r2SCAN+rVV10 shifted to the HSE06 gap run on monoclinic Ba2 N2 Se1 in C2/c, monoclinic finished: calculated onset above band gap = 0.16 eV, onset of direct absorption at 10 per μm = 1.70 eV, efficiency of an ideal solar cell 0.5 μm thick by direct absorption = 27.5 %
r2SCAN meta-GGA run on tetragonal Fe4 Pt1 Rh5 in P4/mmm, tetragonal finished: states at the Fermi level per eV per atom of its element (Fe 3d) = 0.64, states at the Fermi level per eV per atom of its element (Rh 4d) = 0.31, states at the Fermi level per eV per atom of its element (Pt 5d) = 0.60
r2SCAN shifted to the HSE06 gap run on CaMgZnF6 in P-31c finished: onset of direct absorption at 1 per μm = 9.03 eV, calculated onset above band gap = 0.94 eV, onset of direct absorption at 10 per μm = 9.51 eV, direct absorption at 589 nm = 0.00 per μm, efficiency of an ideal solar cell 0.5 μm thick by direct absorption = 0.0 %
r2SCAN meta-GGA run on orthorhombic Mo4 Ta1 W3 in Pmmm, orthorhombic finished: nearest neighbours (W–Mo) = 2.71 Å, nearest neighbours (Ta–Mo) = 2.75 Å
r2SCAN+rVV10 run on orthorhombic Ca1 S1 Sb2 Sr3 in Immm, orthorhombic finished: mean electron effective mass = 0.33 m_e
r2SCAN meta-GGA run on orthorhombic Rh3 Sc2 Zr1 in Cmmm, orthorhombic finished: mean Bader charge (Sc) = 1.58 e, mean Bader charge (Zr) = 1.61 e, mean Bader charge (Rh) = -1.59 e
r2SCAN+rVV10 run on Yb(H2PO2)3 in C2/m finished: gap slope with pressure = -12.7 meV/GPa, calculated gap slope with log volume = 0.21 eV, calculated least direct gap slope with log volume = 0.20 eV, log moment slope with log volume = 0.00, hydrostatic bulk modulus = 16.6 GPa
r2SCAN meta-GGA run on CaFe2AsN in Cmcm finished: resistivity times mean free path along worst axis = 693 ×10⁻¹⁶ Ω m²
r2SCAN meta-GGA run on triclinic B1 F5 Tl1 in P-1, triclinic finished: electrons per atom (filled shells, F 2p) = 5.5, band centre from the valence band top (filled shells, F 2p) = -3.28 eV
r2SCAN meta-GGA run on orthorhombic B5 Cu1 O10 Tm1 in Ibam, orthorhombic finished: shear modulus = 64.9 GPa, Young's modulus = 169 GPa, Poisson ratio = 0.30, density = 4.50 g/cm³, hydrostatic bulk modulus = 110 GPa, universal anisotropy index = 4.3
r2SCAN+rVV10 run on orthorhombic Bi1 Sb4 Sc5 in Immm, orthorhombic finished: reflectance (450 nm) = 45 %, reflectance (550 nm) = 44 %, reflectance (633 nm) = 45 %, reflectance (650 nm) = 45 %
r2SCAN meta-GGA run on hexagonal Ce1 Ni1 Zn1 in P-62m, hexagonal finished: interband ε2 (0.5 eV) = 80, interband ε2 (0.75 eV) = 51, interband ε2 (1 eV) = 41, interband ε2 (1.25 eV) = 35, interband ε2 (1.5 eV) = 32, interband ε2 (2 eV) = 21
r2SCAN+rVV10 run on monoclinic Ag1 Se4 Sr2 Y1 in P2/m, monoclinic finished: mean electron effective mass = 0.47 m_e
r2SCAN+U run on orthorhombic Np1 O6 Rb1 W1 in Imma, orthorhombic finished: calculated least direct gap = 1.43 eV, calculated band gap with spin-orbit coupling = 1.21 eV
r2SCAN meta-GGA run on orthorhombic Ga1 Rh2 Y2 in Immm, orthorhombic finished: colour CIELAB (L*) = 73, colour CIELAB (a*) = 6, colour CIELAB (b*) = 0.00, colour CIELAB (C*) = 6
r2SCAN+rVV10 run on rhombohedral Ga1 Sb5 Sn4 in R3m, rhombohedral finished: mean Bader basin volume (Ga) = 20.9 Å³, mean Bader basin volume (Sn) = 35.5 Å³, mean Bader basin volume (Sb) = 40.7 Å³
r2SCAN+rVV10 shifted to the HSE06 gap run on orthorhombic As1 Be1 Br1 in Cmcm, orthorhombic finished: refractive index at 589 nm (along a) = 2.23, refractive index at 589 nm (along b) = 2.42, refractive index at 589 nm (along c) = 2.61
HSE06 hybrid DFT run on Ba2Pd(PO4)2 in C2/m finished: calculated band gap = 3.6 eV
r2SCAN meta-GGA run on Ba2Rh4Si5 in Cmcm finished: colour CIELAB (L*) = 75, colour CIELAB (a*) = 0.00, colour CIELAB (b*) = 0.00, colour CIELAB (C*) = 0.00
r2SCAN+U run on orthorhombic Ba3 Co4 O12 Sr1 in Pmm2, orthorhombic finished: volume = 13 Å³/atom
r2SCAN meta-GGA run on tetragonal Ag1 La3 Ru2 in P4/mmm, tetragonal finished: permittivity at 633 nm (ε1) = 2.6, permittivity at 633 nm (ε2) = 22
r2SCAN+rVV10 run on tetragonal Al1 La5 Te4 in I4/m, tetragonal finished: electrons per atom (filled shells, La 5d) = 2.1, band centre from the Fermi level (filled shells, La 5d) = -2.59 eV, electrons per atom (filled shells, La 4f) = 0.2, band centre from the Fermi level (filled shells, La 4f) = -2.03 eV, electrons per atom (filled shells, Al 3p) = 2.3, band centre from the Fermi level (filled shells, Al 3p) = -0.84 eV
r2SCAN meta-GGA run on rhombohedral In5 La9 S21 in R3, rhombohedral finished: electron mass (in the ab plane) = 12 m_e, electron mass (along c) = 1.1 m_e
r2SCAN meta-GGA run on rhombohedral F2 O12 Sr3 Ta4 in R-3m, rhombohedral finished: electron mass (in the ab plane) = 1.1 m_e, electron mass (along c) = 0.68 m_e